Simulation summary

We ran r2SCAN+rVV10 on HF/a-SiO2 (dried surface, strained exposed Si, 1.4 free OH nm⁻²) (undissociated, 0.69 molecules/nm²) (remark: one small patch, and a learned potential made the glass; the surface is metastable, as it has a lower form) and found that its slab deformation energy is 0.10 eV, its adsorbate deformation energy is 0.04 eV, its interaction energy of adsorbate and substrate frozen in their adsorbed geometries is -0.90 eV, its ΔEc,nl on adsorption (nonlocal dispersion term) is -0.14 eV, its change in zero-point energy upon adsorption is 0.08 eV and its highest-frequency harmonic mode of the adsorbate is 3257 cm⁻¹.
We ran r2SCAN+rVV10 on NF3(ads) on bare α-phase Al2O3(0001) (undissociated, 0.73 molecules/nm²) (remark: at best metastable, as a reacted form is lower in r2SCAN+rVV10) and found that its slab deformation energy is 0.05 eV, its adsorbate deformation energy is 0.05 eV, its interaction energy of adsorbate and substrate frozen in their adsorbed geometries is -0.70 eV, its ΔEc,nl on adsorption (nonlocal dispersion term) is -0.17 eV, its change in zero-point energy upon adsorption is 0.05 eV and its highest-frequency harmonic mode of the adsorbate is 1108 cm⁻¹.
When ZnEt2 adsorbed on fluorinated monoclinic HfO2(-111), with 18.3 F per nm² (undissociated, 0.76 molecules/nm²) is calculated with r2SCAN+rVV10 (remark: the surface is metastable, as it has a lower form; a bond of the surface opens), the slab deformation energy is 0.30 eV, the adsorbate deformation energy is 0.06 eV, the interaction energy of adsorbate and substrate frozen in their adsorbed geometries is -1.02 eV and the ΔEc,nl on adsorption (nonlocal dispersion term) is -0.45 eV.
We ran r2SCAN+rVV10 on BF3 adsorbed on H-terminated Si(100)-(2×1) with one H per dimer atom (undissociated, 0.85 molecules/nm²) and found that its slab deformation energy is 0.00 eV, its adsorbate deformation energy is 0.01 eV, its interaction energy of adsorbate and substrate frozen in their adsorbed geometries is -0.23 eV, its ΔEc,nl on adsorption (nonlocal dispersion term) is -0.14 eV, its change in zero-point energy upon adsorption is 0.01 eV and its highest-frequency harmonic mode of the adsorbate is 1453 cm⁻¹.